orthorhombic W2TiMoTe8 (space group Pmm2), neutral Te on the W site (TeW) (site 1 of 2), supercell of 24 atoms by rVV10 => electronic DOS in a window of about ±0.4 eV centered on the Fermi energy 0.636 states/eV per atom
rhombohedral Be17Hf2 (space group R-3m), Ti substitutional on Hf (TiHf), 1/4 substitution by DFT (r2SCAN) => electronic DOS in a window of about ±0.4 eV centered on the Fermi energy 0.158 states/eV per atom
UNi4Zn (space group F-43m), Ga substituting for Zn, 1 in 4 by hybrid DFT (HSE06) => electronic DOS in a window of about ±0.4 eV centered on the Fermi energy 0.675 states/eV per atom
rhombohedral Ta5NbN3 (space group R3) by DFT (r2SCAN) => electronic DOS in a window of about ±0.4 eV centered on the Fermi energy 0.408 states/eV per atom
trigonal Ba3LaSn2O9 (space group P-3m1), neutral La on the Ba site (LaBa) (site 2 of 2), supercell of 30 atoms by DFT-PBEsol => electronic DOS in a window of about ±0.4 eV centered on the Fermi energy 0.582 states/eV per atom
LaRh2Zn5 (space group Immm), In substituting for Zn (9-fold site), 1 in 20 by WC => electronic DOS in a window of about ±0.4 eV centered on the Fermi energy 0.475 states/eV per atom
monoclinic Y3Zn4Ga4 (space group C2/m) by DFT (r2SCAN) => electronic DOS in a window of about ±0.4 eV centered on the Fermi energy 0.237 states/eV per atom
orthorhombic PdNiCuSn (space group Pmmm), Ag substitutional on Pd (AgPd), dopant: Ag, 25% by DFT (r2SCAN) => electronic DOS in a window of about ±0.4 eV centered on the Fermi energy 0.439 states/eV per atom
trigonal Sc3Ag4Ge2 (space group P31m) by DFT (r2SCAN) => electronic DOS in a window of about ±0.4 eV centered on the Fermi energy 0.442 states/eV per atom
Hf3Zr3IrSb2 (space group P31m), Mo substituting for Zr, 1 in 9 by DFT-PBEsol => electronic DOS in a window of about ±0.4 eV centered on the Fermi energy 0.702 states/eV per atom
D022 Pd3In, vanadium substitutional on In, 1/8 substitution by DFT (r2SCAN) => electronic DOS in a window of about ±0.4 eV centered on the Fermi energy 0.562 states/eV per atom, near-E_F spin polarization 11.51 %, largest on-site spin moment 1.937 μ_B
hexagonal Zr2V3Ir (space group P63/mmc), neutral vanadium on the Ir site, supercell of 36 atoms by vdW-DF-cx => electronic DOS in a window of about ±0.4 eV centered on the Fermi energy 1.149 states/eV per atom